Computed values

CoAg2GeSe4 (Pmn21), collinear uudd ordering
functional: DFT-PBEsol
net magnetic moment: 0.00 μB per atom

W2NbS2Se4 (P3m1)
functional: PBEsol+DMFT
largest lasting moment of a d shell in the paramagnet: 0.242 μB
largest instantaneous moment of a d shell: 1.691 μB
mass enhancement of the quasiparticles: 1.137

SnMn2 (P-62m), ferromagnetic (0001) sheets with alternating magnetization
functional: MGGAC
density of states within about 0.2 eV of the Fermi level: 0.533 states/eV per atom
spin polarisation near the Fermi level: 10.82 %
largest spin moment on one atom: 3.799 μB

SnNa2MgSe4 (I-4)
functional: PET-MAD-S 1.6 (machine-learned potential)
shear modulus (Hill average): 7.20 GPa
Young's modulus (Hill average): 19.60 GPa
elastic constant C11: 48.86 GPa
elastic constant C12: 23.23 GPa
elastic constant C13: 23.86 GPa
elastic constant C33: 20.15 GPa

MoZrHfSe6 (R3)
functional: rev-vdW-DF2
formation energy: -0.99 eV per atom

ErPSe4 (I41/amd)
functional: DFT-PBEsol
volume: 26.8 Å³ per atom

Al4InAs4Sb (I-4m2)
functional: PET-OMat-S (machine-learned potential)
remark: without LO-TO splitting
highest zone-center phonon frequency: 359 cm⁻¹

SnCd2GeP4 (Aem2)
functional: DFT-PBEsol
volume: 23.7 Å³ per atom